First-principles data

## bare Co(0001), surface Co atom (bonded to H and 9 Co, and to Al of the adsorbate; level with the adsorbate-free surface's top heavy atom) beside the adsorbed product of the step AlHMe2 → AlMe2* + H*, coverage 1.19 per nm²
RPBE ΔSCF on r²SCAN+rVV10 geometries results
remark: its lab check passed, but had no case like this; its calibration, in a metal, may not carry over; the product may have lower forms; about the mean of a spin-split line
binding energy of the Co 2p3/2 photoemission line (zero at the Fermi level, calibrated using one measured line): 778.20 eV